tetragonal SrTiO3 in I4/mcm, vacancy of O next to a vacancy of Ti, charge -1, spin 1/2, on the O site with 4 Sr and 2 Ti at a mean 2.49 Å, about C1 symmetry, nucleus: Ti with 6 O at 1.84 to 2.03 Å, 2.0 Å from the atom with the most spin
functional: r2SCAN on HSE06 geometries
remark: this charge is never the stable one; some of the distortion may be the host's own; in a test radical the isotropic part was over 25% off the all-electron value
isotropic hyperfine parameter a for ⁴⁷Ti: 6.08 MHz
A$_{dip}$(⁴⁷Ti) (A∥ = A$_{iso}$ + 2A_dip): -0.51 MHz

gaseous Ir(cod)⁺, cation of: (1,5-cyclooctadiene)iridium
functional: ωB97M-V//ωB97X-D3(BJ)
ground-state multiplicity: 1

H/Si(001)-(2×1) with ε∥ = +1.5%, reaction SiH4(g) + H* → SiH3* + H2(g) (exchange with a surface group; the molecule's Si atom gives one of its own H atoms to the leaving group, and takes the surface's) at a surface Si atom, 2.44 nm² cell
functional: transition-state theory on ωB97M-V//r2SCAN+rVV10
remark: not checked against measurements
log₁₀ of the rate of crossing the barrier from the gas, per free site, in s⁻¹, at p = 1 Torr and T = 400 °C: -11.9
log₁₀ of the rate of crossing the barrier from the gas, per free site, in s⁻¹, at p = 1 Torr and T = 600 °C: -7.9
log₁₀ of the rate of crossing the barrier from the gas, per free site, in s⁻¹, at p = 1 Torr and T = 800 °C: -5.2
log₁₀ of the rate of crossing the barrier from the gas, per free site, in s⁻¹, at p = 1 Torr and T = 1000 °C: -3.4
log10(k/s⁻¹) from the adsorbed state at 400 °C: -5.0
log10(k/s⁻¹) from the adsorbed state at 600 °C: -0.6

a-Al$_2$O$_3$/a-InGaZnO$_4$ stack, O atom (bonded to 1 H at 0.99 Å, 1 Zn at 2.04 Å and 2 In at 2.22 to 2.30 Å; bonded to the added H; 2.9 Å into the amorphous InGaZnO4 from the interface) at an O vacancy with added NH (charge +2; 1.4 Å into the amorphous InGaZnO4 from the interface) in a stack
functional: r2SCAN ΔSCF on HSE06 geometries
remark: atoms' shifts narrowly missed their lab check; one small model of the interface; includes a wider rearrangement of the stack; the passivant doesn't stay bonded at the defect
E$_B$ − ⟨E$_B$⟩ for O 1s (average taken inside the amorphous InGaZnO$_4$ without the defect): 1.49 eV

Si2ON2 in Cmc21, Be on Si's site, in the growth that favours it most, with chemical potentials relative to the elements of -2.09 eV for Be and -1.6 eV for Si
functional: r2SCAN with HSE06 band edges
remark: not checked against measurements
ΔE$_f$(q = 0) with the Fermi energy at the VBM: 5.22 eV

an isolated pair of neutral Ca and Zr atoms, lowest electronic state found, relative to the separate atoms
functional: scalar-relativistic CCSD(T)
remark: not checked against measurements
interaction energy at a separation of 0.4 Å: 2721.0 eV
interaction energy at a separation of 0.45 Å: 1936.7 eV
interaction energy at a separation of 0.5 Å: 1425.7 eV
interaction energy at a separation of 0.6 Å: 832.4 eV
interaction energy at a separation of 0.7 Å: 512.7 eV
interaction energy at a separation of 0.8 Å: 322.6 eV

the reaction SiHCH3* → CH3* + SiH* on Ru(0001)
functional: r2SCAN+rVV10//rev-vdW-DF2
remark: not checked against measurements; a bond is so stretched that an adsorbate may be little more than its pieces
reaction energy E$_{rxn}$, non-interacting separate adsorbates: 0.41 eV

F_i in a-In-Zn-O (In:Zn = 1:5), at a site where it rests at charge -1 as a fluoride ion, with F bonded to Zn at 2.06 Å, Zn at 2.07 Å, Zn at 2.08 Å, Fermi level at the conduction band minimum, against ½F2
functional: HSE06
remark: a learned potential made the glass; not checked against measurements; one site in one model
formation energy at charge -1: -3.30 eV

aqueous process that converts NH$_3$ + Zn(OH)(OZn(OH)(H$_2$O)$_2$)(H$_2$O)$_2$ to Zn(OH)(NH$_2$)(H$_2$O)$_2$ + Zn(OH)$_2$(H$_2$O)$_2$, undissociated molecules at 1 mol/L in pure water, no explicit solvent
functional: ωB97M-V/SMD//B3LYP-D4
remark: checked against only a few measurements
ΔG of reaction (25 °C): 22.0 kJ/mol
ΔE$_{elec}$ of reaction: 51.1 kJ/mol

amorphous phase of In-Ga-Zn-O with 10:1:1 cation stoichiometry, In atom (bonded to 6 O at 2.12 to 2.31 Å), defect-free, quenched sample 2
functional: LAK on r2SCAN geometries
remark: such values missed their lab check, which had only other elements; a learned potential made the glass
¹¹⁵In C_Q: 165 MHz

wurtzite Al$_{0.67}$Sc$_{0.33}$N containing 16.7 at.% yttrium relative to total cations, (0001) film at -3% biaxial strain, one quasi-random Al24Sc16Y8N48 cell
functional: r2SCAN+rVV10
remark: not checked against measurements
a-axis length: 3.302 Å
c lattice parameter: 5.224 Å

amorphous In-Ga-Zn oxide (In:Ga:Zn = 1:1:2), O atom (bonded to 1 In and 3 Zn; 3.13 Å from the defect) at interstitial H (charge +1; as a hydroxyl; nearest metals Zn at 2.6 Å, In at 2.6 Å, In at 2.8 Å, Zn at 2.8 Å and Ga at 3.0 Å)
functional: HSE06 on r2SCAN geometries
remark: such values missed their lab check; a learned potential made the glass; the sign means little, as η is near 1
electric quadrupole coupling constant C_Q of the O-17 nucleus: -0.99 MHz

gaseous Si(SiH3)Cl, name: chloro(silyl)silicon
functional: PBE0-D3(BJ)//ωB97X-D3(BJ)
ionization energy without geometry relaxation: 8.45 eV
adiabatic ionization energy (AIE): 8.04 eV

pristine tungsten (110) substrate, C atom (in C6H5S; bonded to 2 C and S, and to W of the surface) of reacted PhSH (split into C6H5S (on W) and H (on W)), coverage 0.88 per nm²
functional: PBEsol ΔSCF on r2SCAN+rVV10 geometries
remark: not checked against measurements; other products may be lower
core-level C 1s binding-energy shift (relative to C bonded to 2 C and S in gaseous PhSH, after adding the adsorbate-free surface's work function): -1.80 eV

N vacancy close to the GaN(0001)/Al$_2$O$_3$ interface, 4.1 Å into the GaN from interface 1, the Ga face, (0001), of GaN against Al2O3, at a site bonded to 4 Ga
functional: HSE06
remark: one site in one model; this method missed its lab check
effective electron correlation energy, U_eff, of the defect in charge state +2: -0.08 eV
effective electron correlation energy, U_eff, of the defect in charge state +1: 2.51 eV
effective electron correlation energy, U_eff, of the defect in charge state 0: 0.07 eV

H-elimination step cyclo[CCH(O)CH$_2$CH$_2$CCHCH$_2$CH]* → cyclo[CCH(O)CH$_2$CH$_2$CCHCHCH]* + H* on an Rh(211) slab
functional: harmonic transition-state theory on optB88-vdW//rev-vdW-DF2
remark: the same calculation in rev-vdW-DF2 missed its lab check on barriers
decadic logarithm of the forward rate coefficient in s⁻¹ at 200 °C: 8.1
decadic logarithm of the forward rate coefficient in s⁻¹ at 300 °C: 9.0
decadic logarithm of the forward rate coefficient in s⁻¹ at 400 °C: 9.6
log10 of the reverse rate constant in s⁻¹ at 300 °C, per site at unit coverages: 2.5

gas-phase dissociative electron attachment e⁻ + ZrEtCl2 → ZrCl2⁻ + C2H5
functional: CCSD(T)//ωB97X-D3(BJ)
remark: not checked against measurements
minimum energy thermochemically required for the reaction at 0 K: 1.45 eV

isolated neutral Al–Se diatomic system, lowest electronic state found, relative to the separate atoms
functional: scalar-relativistic Hartree-Fock
remark: not checked against measurements
interaction energy at a separation of 1.2 Å: 35.49 eV
interaction energy at a separation of 1.3 Å: 23.49 eV
interaction energy at a separation of 1.4 Å: 14.83 eV
interaction energy at a separation of 1.5 Å: 8.670 eV
interaction energy at a separation of 1.6 Å: 4.407 eV
interaction energy at a separation of 1.8 Å: -0.258 eV

Si0.5Ge0.5(100)-(2×1), with one H on each dimer atom, etch step (*Si)2(*SiH)GeF + HF(g) + H2O(g) → (*Si)(*SiH)GeF2 + *SiH + H2O(g) (HF breaking the Ge-Si back bond, with H2O as the proton's relay), at a site where one Ge atom starts bonded to F at 1.76, Si at 2.40, Si at 2.41, Si at 2.45 Å, 1.22 nm² cell
functional: RPBE//r2SCAN+rVV10
remark: not checked against measurements; one random arrangement of the alloy
joint adsorption energy of both molecules prior to reaction, with negative values for bound states: -0.38 eV

the gas-phase reaction Hf(GeH3)(NMe2)3 → Hf(NMe2)3 + GeH3
functional: r2SCAN-D4//PBE0-D3(BJ)
remark: not checked against measurements
bond dissociation enthalpy at 298 K: 286.5 kJ/mol

freestanding ZrO$_2$ membrane with (110) faces and 8 cation layers, derived from the monoclinic P21/c polymorph, with 1 × (O replaced by 2 Cl) on each face per 39 Å² cell
functional: LDA on r2SCAN+rVV10 geometries
remark: not checked against measurements
γ$_{surf}$ (mean of both faces, relative to the crystal and free HCl and H2O at 0 K): 0.6 J m⁻²
relative energy (references: monoclinic P21/c bulk, free HCl and free H$_2$O, 0 K): 194.6 meV per cation
energy of the exchange reaction between the bare film and HCl, evolving H$_2$O, per O replaced by 2 Cl (negative if exothermic): -2.203 eV
absolute electrostatic potential energy difference between the vacuum regions on either side of the slab: 0.00 eV

bare Ru(0001) against SiOCH (modelled by methylated amorphous SiO$_2$ with 2.8 Si-CH$_3$ and 1.4 OH per nm²), initial uptake of (1,3-cyclohexadiene)(p-cymene)ruthenium after the inhibitor aniline (100 Pa; a full layer wherever it stays), precursor at 10 Pa
functional: transition-state theory on optB88-vdW//r2SCAN+rVV10 (no better than guessing on published processes)
remark: r2SCAN+rVV10 missed its lab check on sticking probabilities; first steps on ideal surfaces, not a film's selectivity; one patch of a glass that a learned potential made; the limits are for a further step that takes 1 s or no time; the slab may have a lower form; this approach missed its lab check on selectivity; uptake on Ru(0001) may be too high; uptake on SiOCH is rough
lower bound on the uptake rate on Ru(0001) relative to that on SiOCH at 150 °C, as log10: 3.7
lower bound on the uptake rate on Ru(0001) relative to that on SiOCH at 250 °C, as log10: 3.1
lower bound on the uptake rate on Ru(0001) relative to that on SiOCH at 350 °C, as log10: 2.7
upper end of the range of log10(rate on Ru(0001) / rate on SiOCH) for uptake at 150 °C: 9.4
upper end of the range of log10(rate on Ru(0001) / rate on SiOCH) for uptake at 250 °C: 10.2
upper end of the range of log10(rate on Ru(0001) / rate on SiOCH) for uptake at 350 °C: 10.7

α-quartz SiO$_2$, oxygen–silicon divacancy ($\mathrm{V_{O}}$–$\mathrm{V_{Si}}$), charge -1, spin 1/2, about C1 symmetry, nucleus: O with 1 Si at 1.59 Å, with the most spin
functional: PBEsol on HSE06 geometries
a$_{iso}$(¹⁷O): -44.6 MHz
axial component of the ¹⁷O hyperfine tensor, (A∥ − A$_{iso}$)/2: -68.5 MHz
¹⁷O quadrupole coupling constant: -7.02 MHz
net spin within the atom's Voronoi cell: 0.465 electrons

Al in Fm-3m, interstitial B, under 1 bar each of B2H6 and H2, if no compound forms
functional: r2SCAN+rVV10 on rescaled r2SCAN geometries
remark: the same calculation in r2SCAN missed its lab check on heats of solution
log₁₀ solubility of B (B/host atomic ratio) at 100 °C: -13.3
log₁₀ solubility of B (B/host atomic ratio) at 400 °C: -5.1